Task: estimate the r²SCAN result for Cu_{Ni} in Ni2B (dinickel boride) (#140) (1 of 16 replaced).
Answer: substitutional energy 0.53 eV

Q: What does MACE-MPA-0 (machine-learned potential) give for Si_{Ga} in ordered In0.75Ga0.25P0.5As0.5 (#115) (1 of 4 replaced)?
A: The substitutional energy is 1.11 eV.

Q: What does rev-vdW-DF2 give for Sb_{Te} in PtTe (#166) (1 of 14 replaced) (remark: doubtful)?
A: The substitutional energy is 0.12 eV.

Task: estimate the MACE-MPA-0 (machine-learned potential) result for C_{N} (3-fold site) in MgSiN2 (magnesium silicon nitride) (#156) (1 of 18 replaced).
Answer: substitutional energy 1.66 eV

Task: estimate the r²SCAN+rVV10 result for Se_{Br} in BrPV (#186) (1 of 8 replaced) (remark: doubtful: it includes the strain energy of another functional's geometry).
Answer: substitutional energy 0.24 eV

Task: estimate the PBEsol result for Sb substituting for Mo in MoC (P63/mmc) (1 in 18) (remark: doubtful).
Answer: substitutional energy 4.99 eV

Q: What does PBE give for As substituting for Si (site 1 of 2) in PtPdSi2 (P21/m) (under -3% of biaxial strain in the (010) plane (on the ordered crystal's own axes), 1 in 16) (remark: doubtful: it includes the strain energy of another functional's geometry)?
A: The substitutional energy is 1.01 eV.

Task: estimate the PET-OMat-S (machine-learned potential) result for Fe_{Co} in AlCo (#187) (1 of 18 replaced).
Answer: substitutional energy 0.27 eV

Q: What does LDA give for Si_{Sb} in Au5Sb (#155) (1 of 4 replaced) (remark: doubtful: it includes the strain energy of another functional's geometry)?
A: The substitutional energy is 0.10 eV.

Task: estimate the PET-OMat-S (machine-learned potential) result for Ga substituting for Pb (site 2 of 2) in Pb3Se2Te (C2/m) (1 in 15).
Answer: substitutional energy 0.56 eV

Task: estimate the SevenNet-l3i5+D3(BJ) (machine-learned potential) result for N_{O} (4-fold site) in ordered Sn0.5Si0.5O2 (#65) (1 of 16 replaced).
Answer: substitutional energy 4.59 eV

Task: estimate the r²SCAN+rVV10 result for Sn substituting for In in LaPd2In (P63/mmc) (1 in 8) (remark: doubtful: it includes the strain energy of another functional's geometry).
Answer: substitutional energy -0.18 eV